RhRe (No. 123) was studied in DFT-PBE, where its density of states within about 0.2 eV of the Fermi level equals 0.948 states/eV per atom and its mean Fermi velocity equals 5.045 10⁵ m/s.
TaRbCs2O8 (No. 121) was studied in DFT (LDA), where its shear modulus (Hill average) equals 12.95 GPa, its Young's modulus (Hill average) equals 35.06 GPa, its elastic constant C11 equals 83.80 GPa, its elastic constant C12 equals 27.84 GPa and its elastic constant C13 equals 21.11 GPa.
Within AM05, Au3Mg (No. 65) (remark: doubtful: it includes the strain energy of another functional's geometry) is found to have an energy of formation of -0.36 eV per atom.
Ga2Tl2Se3Te (No. 156) was studied in rev-vdW-DF2, where its density of states within about 0.4 eV of the Fermi level equals 0.122 states/eV per atom.
Within DFT-r2SCAN, VNbN2 (No. 25) (+1.6% (001) biaxial strain, out-of-plane dimension fixed) is found to have a density of states within about 0.2 eV of the Fermi level of 0.101 states/eV per atom, an energy relative to the unstrained cell of 12.77 meV/atom and a mean in-plane stress, positive in tension of 12.64 GPa.
Ta2SiS (No. 38) was studied in DFT-PBE, where its density of states within about 0.4 eV of the Fermi level equals 0.599 states/eV per atom.
Within DFT-PBE, SnGe (P63mc) is found to have a bulk modulus of 47 GPa.
Within DFT-PBEsol, MnHgSSe (No. 156) (remark: not the ground state) is found to have a largest spin moment on one atom of 4.250 μB.
Within mBJ, InAl2Sc3N6 (No. 25) is found to have a calculated band gap of 1.96 eV.
fcc Nb was studied in DFT-PBEsol (remark: doubtful: the cell is unstable against strain in DFT), where its elastic constant C11 equals -28.22 GPa, its elastic constant C12 equals 277.4 GPa and its elastic constant C44 equals -65.04 GPa.
Within DFT-PBE, Ni4GeSi3 (No. 146) ((0001) biaxial strain, ε = +1%) is found to have a density of states within about 0.2 eV of the Fermi level of 0.364 states/eV per atom, an energy relative to the unstrained cell of 1.739 meV/atom and a mean in-plane stress, positive in tension of 2.237 GPa.
CsCl-type AlIr was studied in optB88-vdW, where its calculated band gap equals 0.00 eV.
Co2Fe2BC (No. 6) (+3% [100] uniaxial strain) was studied in DFT-PBEsol, where its longest distance from C to its first shell of neighbours equals 1.919 Å and its mean transverse strain equals -1.252 %.
Within PET-OMat-S (machine-learned potential), SnGe3Se4 (No. 65) (remark: without LO-TO splitting) is found to have a top optical phonon of 164 cm⁻¹.
Within PBE+D3(BJ), Hf2SSe3 (P3m1) (remark: doubtful) is found to have a volume of 23.5 Å³ per atom.
η-Sn4Au (No. 68) ((010) biaxial strain, ε = +1.6%) was studied in WC, where its density of states within about 0.2 eV of the Fermi level equals 0.452 states/eV per atom.